Computed values

Task: estimate the r²SCAN+D3(BJ) result for khatyrkite (Al2Cu).
Answer: density of states within about 0.4 eV of the Fermi level 0.318 states/eV per atom

Task: estimate the HSE06 result for In4SnTe5 (001) (I4/mmm, No. 139) (15.5 Å thick layer) (remark: doubtful).
Answer: work function 4.5 eV

Q: What does r2SCAN give for the (11-20) surface of Hf6SnC (R-3) (8.5 Å film)?
A: The mean distance to the nearest neighbour is 2.296 Å, the distance between the film's outermost nuclei is 7.428 Å and the shortest distance between two atoms is 2.100 Å.

Q: What does r²SCAN+SOC give for Ti3SnC (100) (P4/mbm, No. 127) (11.8 Å thick layer)?
A: The work function is 2.8 eV.